Calculated properties

## Co$_3$Fe$_8$Ni in C2/m, #12
SevenNet-l3i5 (machine-learned potential) results
remark: doubtful: the cell and its end members may not have kept one structure
E$_{mix}$ (ref. Fe$_2$Co and Fe$_2$Ni, both I4/mmm): 7.850 meV atom⁻¹

## CoFe$_4$Ni in P2/m, #10
MEAM (force field) results
remark: doubtful: the cell and its end members may not have kept one structure
E$_{mix}$ (ref. Fe$_2$Co and Fe$_2$Ni, both I4/mmm): -4.867 meV atom⁻¹